Crystal, Case, Theory, Remark, Peak cross-section of the O K-edge absorption (1st of 3 peaks) [Mb], Peak cross-section of the O K-edge absorption (2nd of 3 peaks) [Mb], Peak cross-section of the O K-edge absorption (3rd of 3 peaks) [Mb]
InGaZnO4 in the amorphous state, "O atom (neighbours Ga at 1.88 Å (which has 4 O), Zn at 2.02 Å (3 O), Zn at 2.06 Å (5 O), In at 2.34 Å (3 O); 2.62 Å from the defect) at an O vacancy (charge 0; the missing O was bonded to 1 In, 1 Ga and 1 Zn; nearest metals In at 1.6 Å, Ga at 1.6 Å, Zn at 2.7 Å, Zn at 3.1 Å and Ga at 3.4 Å), 1 eV broadening, energy scale calibrated to ZnO's measured peak", r2SCAN with half a core hole, not checked against measurements; a learned potential made the glass, 1.24, 1.07, 0.80